Computed values

When a scandium-for-silicon substitution adjacent to a native carbon interstitial (Sc<sub>Si</sub>–C<sub>i</sub>) in 4H-silicon carbide [P6<sub>3</sub>mc] (polytype 4H, quasicubic (k) Si lattice site, defect charge 0, total spin 1/2, point group ≈ Cs) is calculated with PBEsol on HSE06 geometries, the total spin population on the C atoms is 0.68 electrons, the total spin population on the Sc atoms is 0.15 electrons and the total spin population on the Si atoms is 0.17 electrons.